Simulation summary

With DFT-HSE06, we obtain for neutral antisite arsenic on the boron sublattice (As_{B}) in tetragonal Al2BAs3 (I-4m2, tetragonal) (supercell size: 30 atoms) (remark: doubtful) a computed largest gap near E_F of 0.401 eV.
Calculations on a vanadium atom occupying a tungsten lattice site in tetragonal WGe2 (I4/mmm, tetragonal) (1 out of 9) with DFT-r2SCAN yield a D(E) averaged from about 0.4 eV below to about 0.4 eV above E_F of 0.258 states/eV per atom.
Calculations on triclinic TlCr3Se5 (P-1, triclinic) with PBEsol+DMFT yield a largest local d moment surviving at long times in the paramagnet of 3.160 μ_B and a maximum instantaneous local moment of a d shell of 3.390 μ_B.
With DFT-r2SCAN, we obtain for a neutral germanium vacancy (V_{Ge}) (10-fold site) in hexagonal LaNi6Ge4 (P-6m2, hexagonal) (supercell size: 33 atoms) a mean radial displacement of the defect's first coordination shell (positive outward) of -0.003 angstrom and a greatest distance moved by any host atom of 0.249 angstrom.
With DFT-r2SCAN, we obtain for a (100) slab of orthorhombic Pb4SnSe5 (Immm, orthorhombic) (4.3 Å thick) an E_vac − E_CBM of 3.2 eV.
With vdW-DF3-opt2, we obtain for the (100) surface of Ge3Si2C (I-4m2) (3.7 Å film, hydrogen-capped) (remark: doubtful: it includes the strain energy of another functional's geometry) an E_surf with the bulk solid and H2 molecules as reference states of 0.022 J/m^2.
Calculations on a (110) slab of tetragonal Nb2CrRu (P4/mmm, tetragonal) (6.6 Å thick) with DFT-r2SCAN yield a mean nearest-neighbor separation of 2.648 angstrom, a film thickness (nucleus to nucleus) of 4.542 angstrom and a smallest interatomic separation of 2.571 angstrom.
Calculations on triclinic SrGe2O5 (P-1, triclinic) with DFT-r2SCAN yield a median optical transition energy of 10.72 eV.
Calculations on orthorhombic ScCoRhSn (Pmmm, orthorhombic) with DFT (LDA) (remark: doubtful: it includes the strain energy of another functional's geometry) yield an excess enthalpy over a mechanical mixture of P4/mmm ScCo2Sn and P4/mmm ScRh2Sn of 29.64 meV atom⁻¹.
With DFT-PBEsol, we obtain for Na substituting for Ca (11-fold site) in Ca2Pd3Sn2 (R3m) (12.5% Na) a D(E) averaged from about 0.4 eV below to about 0.4 eV above E_F of 0.501 states/eV per atom.
With r2SCAN0, we obtain for W substituting for Si (site 1 of 3) in HP2-SiS2 (P21/c) (1 in 12) a computed largest gap near E_F of 2.954 eV, a computed HOMO-LUMO gap of 2.954 eV, a net spin magnetic moment per cell of 2 μ_B and a maximum spin magnetic moment on a single atom of 1.194 μ_B.
With DFT-PBEsol, we obtain for tetragonal Ti5Co3Al2 (P4/mmm, tetragonal) a unit-cell parameter a of 2.857 angstrom, a length of lattice vector c of 17.14 angstrom, a mass density of 5.579 g cm⁻³, a mean nearest-neighbor separation of 2.614 angstrom and a smallest interatomic separation of 2.481 angstrom.